TaNb3O10 (Pm)
functional: HSE06
remark: doubtful: it includes the strain energy of another functional's geometry
energy of mixing from Ta2O5 and Nb2O5 in the Pmmn structure: 1.293 meV/atom

ordered Ta1.5Nb0.5O5 (Pm)
functional: HSE06
remark: doubtful: it includes the strain energy of another functional's geometry
energy of mixing from Ta2O5 and Nb2O5 in the Pmmn structure: 1.218 meV/atom